DFT results

Within LAK on r2SCAN geometries, an O atom (bonded to 1 In, 1 Ga and 2 Zn; 2.60 Å from the defect) at an O vacancy (charge 0; the missing O was bonded to 1 In, 1 Ga and 2 Zn; nearest metals Ga at 1.5 Å, Zn at 1.5 Å, In at 2.2 Å, Zn at 2.5 Å and Zn at 3.6 Å) in a-InGaZnO4 cooled at a rate of 3 × 10¹² K/s (remark: such values missed their lab check; a learned potential made the glass) is found to have a quadrupole coupling C_Q of ¹⁷O of -2.49 MHz.